As(CF3) + H⁺ + 2e⁻ channel in the electron ionization of gas-phase AsH(CF3); ωB97M-V//ωB97X-D3(BJ) (remark: not checked against measurements); thermochemical threshold energy at 0 K 16.40 eV
polar dissociation of an isolated SiCl3(OH) molecule to SiCl2(OH)⁺ and Cl⁻ by electron impact; PBE0-D3(BJ)//ωB97X-D3(BJ) (remark: not checked against measurements); thermochemical threshold energy at 0 K 8.76 eV
AlCl2⁻ + NH2 channel of dissociative attachment to AlCl2(NH2) in the gas phase; PBE0-D3(BJ)//ωB97X-D3(BJ) (remark: not checked against measurements); thermochemical threshold energy at 0 K 2.14 eV
gas-phase dissociative electron attachment e⁻ + SiCl3(OiPr) → SiCl2(OiPr) + Cl⁻; B2GP-PLYP-D3(BJ)//ωB97X-D3(BJ) (remark: not checked against measurements); thermochemical threshold energy at 0 K 1.24 eV
the gas-phase dissociative ionization e⁻ + TeMe(NHMe) → Te(NHMe)⁺ + CH3 + 2 e⁻; r2SCAN-D4//ωB97X-D3(BJ) (remark: not checked against measurements; a ground state's spin is unsure); thermochemical threshold energy at 0 K 9.63 eV
gas-phase ion-pair formation e⁻ + GaMe2(dmae) → GaMe2⁻ + dmae⁺ (rearranged) + e⁻, dmae: 2-dimethylaminoethoxo; PBE0-D3(BJ)//ωB97X-D3(BJ) (remark: not checked against measurements); thermochemical threshold energy at 0 K 8.60 eV
gas-phase dissociative ionization e⁻ + GeH2Et → GeHEt⁺ + H + 2 e⁻; ωB97M-V//ωB97X-D3(BJ) (remark: not checked against measurements); thermochemical threshold energy at 0 K 10.47 eV
the gas-phase dissociative ionization e⁻ + WF2Cl → WF2 + Cl⁺ + 2 e⁻; r2SCAN-D4//ωB97X-D3(BJ) (remark: not checked against measurements; a ground state's spin is unsure); thermochemical threshold energy at 0 K 17.48 eV
gas-phase negative ion formation via e⁻ + WF4Cl2 → WF4Cl⁻ + Cl; B2GP-PLYP-D3(BJ)//ωB97X-D3(BJ) (remark: not checked against measurements); thermochemical threshold energy at 0 K 0.47 eV
the gas-phase dissociative electron attachment e⁻ + RhO(OH) → Rh(OH)⁻ + O; PBE0-D3(BJ)//ωB97X-D3(BJ) (remark: not checked against measurements; a ground state's spin is unsure); thermochemical threshold energy at 0 K 3.09 eV
the gas-phase dissociative ionization e⁻ + AlH3(py) → AlH3 + pyridine⁺ + 2 e⁻, py: pyridine; B2GP-PLYP-D3(BJ)//ωB97X-D3(BJ) (remark: not checked against measurements); thermochemical threshold energy at 0 K 10.39 eV
gas-phase ion-pair formation e⁻ + SnMe4 → SnMe3⁺ + CH3⁻ + e⁻; PBE0-D3(BJ)//ωB97X-D3(BJ) (remark: not checked against measurements); thermochemical threshold energy at 0 K 9.26 eV
gas-phase dissociative electron attachment e⁻ + Ga(acac)3 → Ga(acac)2⁻ (rearranged) + acac, acac: acetylacetonato; ωB97M-V//ωB97X-D3(BJ) (remark: not checked against measurements); thermochemical threshold energy at 0 K 2.30 eV
gas-phase electron-impact dissociative ionization e + Ru(CO)3(OH2) → Ru(CO)2(OH2)⁺ + CO + 2e; r2SCAN-D4//ωB97X-D3(BJ) (remark: not checked against measurements); thermochemical threshold energy at 0 K 8.76 eV
gas-phase dissociative electron attachment e⁻ + Sn(OH)(dmap) → Sn(OH)⁻ + dmap, dmap: 1-dimethylamino-2-propoxo; r2SCAN-D4//ωB97X-D3(BJ) (remark: not checked against measurements); thermochemical threshold energy at 0 K 2.90 eV
gas-phase dissociative ionization e⁻ + S(OH)(OiPr) → S(OH) + OiPr⁺ (rearranged) + 2 e⁻; B2GP-PLYP-D3(BJ)//ωB97X-D3(BJ) (remark: not checked against measurements); thermochemical threshold energy at 0 K 8.36 eV
gas-phase ion-pair formation e⁻ + [Al(NMe2)3]2 → Al(NMe2)3⁺ + Al(NMe2)3⁻ + e⁻; r2SCAN-D4//ωB97X-D3(BJ) (remark: not checked against measurements); thermochemical threshold energy at 0 K 9.21 eV
dissociative ionization of gas-phase ZrCl3I by electron impact to give ZrCl2I⁺ + Cl + 2e⁻; PBE0-D3(BJ)//ωB97X-D3(BJ) (remark: not checked against measurements); thermochemical threshold energy at 0 K 12.50 eV
C2F4 + F⁺ + 2e⁻ channel in the electron ionization of gas-phase C2F5, parent molecule: pentafluoroethyl radical; r2SCAN-D4//ωB97X-D3(BJ) (remark: not checked against measurements); thermochemical threshold energy at 0 K 20.86 eV
gas-phase ion-pair formation e⁻ + Te(tBu) → Te⁻ + tBu⁺ + e⁻; PBE0-D3(BJ)//ωB97X-D3(BJ) (remark: not checked against measurements); thermochemical threshold energy at 0 K 6.78 eV
gas-phase dissociative ionization e⁻ + AlMe(nPr) → AlMe⁺ + nPr + 2 e⁻; ωB97M-V//ωB97X-D3(BJ) (remark: not checked against measurements); thermochemical threshold energy at 0 K 9.27 eV
ScCl(SH) + Cl⁻ channel of DEA to gaseous ScCl2(SH); ωB97M-V//ωB97X-D3(BJ) (remark: not checked against measurements); thermochemical threshold energy at 0 K 1.53 eV
the gas-phase dissociative ionization e⁻ + LaCl2(NCO) → LaCl2⁺ + NCO + 2 e⁻; r2SCAN-D4//ωB97X-D3(BJ) (remark: not checked against measurements); thermochemical threshold energy at 0 K 11.01 eV
CaH + H⁺ + 2e⁻ channel in the electron ionization of gas-phase CaH2; r2SCAN-D4//ωB97X-D3(BJ) (remark: not checked against measurements); thermochemical threshold energy at 0 K 16.06 eV